| formula | space group | case | method | remark | result | measured |
|---|---|---|---|---|---|---|
| hcp magnesium | - | - | PBEsol | - | density of electronic states g(E) within roughly 0.2 eV on either side of the Fermi level 0.427 states/eV per atom | - |
| (110)-oriented rock-salt cadmium oxide surface | - | 5.0 Å film | MACE-MPA-0 (machine-learned potential) | - | surface formation energy 1.2 J/m² | CdO (Fm-3m): mean surface energy = 0.5 J/m² (rough surface enthalpy from heat of dissolution of powder, heat of solution calorimetry) |
| (001)-oriented rock-salt scandium nitride surface | #225 | 9.0 Å film | BLYP | - | surface formation energy 1.0 J/m² | - |
| Zn<sub>2</sub>SeTe | #115 | - | PBE | - | unit-cell edge length a 4.211 Å; c 5.935 Å | - |
| Ga<sub>2</sub>AlAs<sub>3</sub> | #44 | - | GLLB-SC | - | theoretical energy band gap 1.6 eV | - |
| marcasite FeS2 | Pnnm | (010) surface, 10.8 Å film | PBE | doubtful | surface formation energy 1.2 J/m² | - |
| SnSi<sub>4</sub>C<sub>5</sub> | #156 | V<sub>C</sub><sup>×</sup> (site 4 of 5), 30-atom cell, from the pure elements | BLYP | doubtful: it includes the strain energy of another functional's geometry | formation energy E<sub>f</sub> 4.5 eV | - |
| RuCu<sub>2</sub>Al<sub>3</sub> | #51 | Fe<sub>Al</sub> (next to 6 Al, 4 Cu and 4 Ru), 1 in 12 | r2SCAN | - | density of electronic states g(E) within roughly 0.4 eV on either side of the Fermi level 0.291 states/eV per atom; degree of spin polarisation around E<sub>F</sub> 1.69 %; net spin magnetic moment per cell 3.536 μB; maximum local spin moment 3.055 μB | - |
| β-copper(I) iodide | #186 | Mn<sub>Cu</sub>, 1 in 18 | LAK | doubtful: the moment doesn't fit the electron count, so bands are partly filled on this k-mesh | net spin magnetic moment per cell 4.25 μB; maximum local spin moment 3.853 μB | - |
| Zr<sub>4</sub>PtZn | #12 | - | PBE | doubtful: it includes the strain energy of another functional's geometry | formation enthalpy -0.4 eV atom⁻¹ | - |
| NbWSe<sub>2</sub>Te<sub>2</sub> | #187 | V<sub>W</sub><sup>×</sup>, 24-atom cell, from the pure elements | rev-vdW-DF2 | - | formation energy E<sub>f</sub> 2.1 eV | - |
| InN | F-43m | (110) surface, 10.6 Å film | PBEsol | - | surface formation energy 1.5 J/m² | - |